Calculated properties

Formula & Symmetry & Case & Theory & Remark & Result \\
\hline
monoclinic HfO₂ & - & Mn interstitial defect & r²SCAN & - & Q_Bader(Mn), q = +4 1.86 e; Q_Bader(Mn), q = +3 1.66 e; Q_Bader(Mn), q = +2 1.29 e; Q_Bader(Mn), q = 0 0.70 e; Q_Bader(Mn), q = -1 0.43 e; Q_Bader(Mn), q = -2 0.15 e \\
bixbyite Y₂O₃ & - & Mn dopant on an Y site, site 8a, first coordination shell 6 × O, average site–O distance 2.28 Å & r²SCAN & - & Q_Bader(Mn), q = +1 1.99 e; Q_Bader(Mn), q = 0 1.79 e; Q_Bader(Mn), q = -1 1.50 e \\
2H-MoS2 & P63/mmc & interstitial Mn & r2SCAN+rVV10 & this charge state isn't settled & Q_Bader(Mn), q = 0 0.97 e \\
MnCl₂(101̄4) slab & - & top Mn atom (originally bonded to 5 Cl) carrying 2 acac (the surface has 2 Cl fewer), periodic surface cell, 1.58 nm² in area & r2SCAN+rVV10 & - & Bader charge q of the manganese atom 1.52 e; Q_Bader(ligands, total) -1.50 e; outward shift of the Mn atom 0.42 Å; shortest Mn-surface bond distance, d_min 2.51 Å; residual coordination number of the Mn atom to the surface 3 \\
O2 Zr1 & P4₂/nmc & Mn interstitial defect & r²SCAN & this charge state isn't settled & Q_Bader(Mn), q = 0 0.85 e; Q_Bader(Mn), q = -1 0.77 e \\
Mn on S's site in free-standing monolayer 2H-WS2 & - & - & HSE06 & such sites, shapes and spins missed their lab check & Bader charge of the Mn atom in charge state -1 0.72 e \\
Ga1 In1 O4 Zn1 & R3m & Mn interstitial defect & r²SCAN & the guest may have taken a host atom's site & Q_Bader(Mn), q = +4 1.92 e; Q_Bader(Mn), q = +3 1.74 e \\
Mn on W's site beside an adatom of H in free-standing monolayer 2H-WSe2 & - & - & HSE06 & the same atoms are lower as another defect; such sites, shapes and spins missed their lab check & Bader charge of the Mn atom in charge state -1 1.02 e; d_min(H–Se) in charge state -1 1.49 Å; H height above the top atomic layer in charge state -1 1.15 Å; Bader charge of the H atom in charge state -1 -0.10 e; net magnetic moment from spin at q = -2 4 Bohr magnetons; d_min(Mn–Se) in charge state -2 2.42 Å \\